First-principles data

r²SCAN+rVV10 predicts that a (011) slab of Gd2W4O15 (space group P2_1/c, monoclinic) (remark: about 1.2 eV more on a face of like energy) has a semilocal electron affinity χ = E_vac − EC of 3.72 eV and a semi-local DFT ionization potential (IP) of 8.12 eV. r²SCAN+rVV10 gives Cu3Ta14S24 (space group P1, triclinic) an atomic volume of 17.7 A^3/atom.